Simulation summary

Crystal; Functional; Remark; Result
LaSi2/GaAs(001) interface; r²SCAN with HSE06 band edges; "this method failed a lab check: a barrier's change between two contacts on one III–V crystal; this method failed a lab check: a barrier's change between two nitrides or other such compounds on Si or Ge"; "electron barrier 0.24 eV; hole barrier 0.99 eV"
R-3c CaCO3(21-34)/R-3 In6WO12(12-3-1) junction; r²SCAN+rVV10; -; "work of separation 1.12 J/m²; shortest distance across 2.08 Å; interface dipole -0.08 eV"